Calculated properties

[WC] Cd2PbSe2S2 in Fmm2: calculated energy gap = 0.5 eV